{"formula": "Pd2NiSn4", "sg": "#166", "xc": "HSE06", "remark": "doubtful: it includes the strain energy of another functional's geometry", "formation energy [eV/atom]": -0.42}
{"formula": "CAl4I6O", "sg": "#160", "xc": "LDA", "remark": "doubtful: it includes the strain energy of another functional's geometry", "formation energy [eV/atom]": -0.56}
{"formula": "BaBi2O6", "sg": "C2/c", "xc": "rSCAN", "remark": "doubtful: it includes the strain energy of another functional's geometry", "formation energy [eV/atom]": -1.52}
{"formula": "Ti3NP", "sg": "I4/mcm", "xc": "MACE-MPA-0 (machine-learned potential)", "formation energy [eV/atom]": -1.16}
{"formula": "TiW4Si3C8", "sg": "#156", "xc": "PET-MAD-S 1.6 (machine-learned potential)", "formation energy [eV/atom]": 0.20}
{"formula": "Be2Ag4SiGeTe8", "sg": "#38", "xc": "MS1", "formation energy [eV/atom]": -0.12}
{"formula": "Al4GaAs5", "sg": "#82", "xc": "LDA", "remark": "doubtful: it includes the strain energy of another functional's geometry", "formation energy [eV/atom]": -0.44}
{"formula": "Mg2Cd3SeTe4", "sg": "#8", "xc": "AM05", "remark": "doubtful: it includes the strain energy of another functional's geometry", "formation energy [eV/atom]": -0.54}
{"formula": "CrN2", "sg": "#187", "xc": "SevenNet-l3i5 (machine-learned potential)", "formation energy [eV/atom]": -0.08}
{"formula": "Ta4GaB", "sg": "#124", "xc": "BLYP", "remark": "doubtful: it includes the strain energy of another functional's geometry", "formation energy [eV/atom]": -0.32}
{"formula": "Ni3Pt4Cu", "sg": "#123", "xc": "LDA", "remark": "doubtful: it includes the strain energy of another functional's geometry", "formation energy [eV/atom]": -0.07}
{"formula": "PbCu2SiTe4", "sg": "I222", "xc": "SCAN", "remark": "doubtful: it includes the strain energy of another functional's geometry", "formation energy [eV/atom]": -0.04}
{"formula": "C10H12N2S4", "sg": "#2", "xc": "r²SCAN+D3(BJ)", "remark": "doubtful: it includes the strain energy of another functional's geometry", "formation energy [eV/atom]": -0.10}
{"formula": "Y4AgAuZn2", "sg": "#25", "xc": "r²SCAN+rVV10", "remark": "doubtful: it includes the strain energy of another functional's geometry", "formation energy [eV/atom]": -0.53}
{"formula": "Sr4TaNbN2O6", "sg": "#38", "xc": "rSCAN", "remark": "doubtful: it includes the strain energy of another functional's geometry", "formation energy [eV/atom]": -2.75}
{"formula": "MnFe2PtNi4", "sg": "#123", "xc": "HSE06", "remark": "doubtful: it includes the strain energy of another functional's geometry", "formation energy [eV/atom]": -0.20}